rhombohedral Tl$_3$Co(OH)$_{12}$ (R$\bar{3}$, no. 148) by r2SCAN+rVV10 -> shear modulus 34 GPa, Young's modulus 90 GPa
MgTi5Cr6Ge6 (Amm2), (031) surface by r2SCAN -> surface energy 1.85 J/m²
rhombohedral BaNiInO$_4$ (R$\bar{3}$, no. 148) by r2SCAN+U (remark: the magnetic order is undecided) -> largest atomic moment 1.68 μB, magnetisation 0.13 T, lead of parallel spins over the best other order 0.0 meV per magnetic atom
orthorhombic Co$_3$ZnGa$_3$ (Pmmm, no. 47) by r2SCAN -> largest atomic moment 1.04 μB, magnetisation 0.00 T, size of the spin polarisation at Fermi level 0.00 %, lead of parallel spins over the best other order -39 meV per magnetic atom
triclinic CaBi(PO$_4$)Cl$_2$ (P$\bar{1}$, no. 2) by r2SCAN+rVV10 -> shear modulus 21 GPa, Young's modulus 53 GPa
monoclinic AgSbSe (P2$_1$/c, no. 14), (011) slab by r2SCAN+rVV10 -> surface energy 0.33 J/m²
orthorhombic CuMnRhO$_4$ (Imma, no. 74) by r2SCAN+rVV10 -> shear modulus 55 GPa, Young's modulus 151 GPa
monoclinic Ba$_6$Bi$_2$O$_{11}$ (Cm, no. 8), NSP calculation by r2SCAN -> formation energy -2.27 eV per atom
Zr$_3$PbC$_2$ MAX phase, NSP calculation by r2SCAN -> bulk modulus 144 GPa
tetragonal Mn$_2$B by r2SCAN -> shear modulus 174.6 GPa, Young's modulus 413 GPa
monoclinic Rb$_6$As$_2$TeSe$_3$S$_4$ (Cm, no. 8) by HSE06 -> formation energy -0.89 eV per atom
Co3Ge (Fm-3m) by r2SCAN -> largest atomic moment 1.86 μB, magnetisation 1.15 T, size of the spin polarisation at Fermi level 54 %, lead of parallel spins over the best other order 114 meV per magnetic atom